{"compound": "CuGeAsSe", "space_group": "Pca2₁", "method": "DD-RSH-CAM with spin-orbit coupling", "theoretical energy gap [eV]": 0.80}
{"compound": "Sr₂Sn(OH)₈", "space_group": "P2₁/c", "method": "hybrid DFT (HSE06)", "theoretical energy gap [eV]": 5.80}
{"compound": "Ca6GeO8", "space_group": "Fm-3m", "method": "hybrid DFT (HSE06)", "theoretical energy gap [eV]": 4.37}
{"compound": "Cu₁₅Mg₈Ge₈NbTe₃₂", "space_group": "I4̄", "method": "r2SCAN+rVV10", "theoretical energy gap [eV]": 0.00}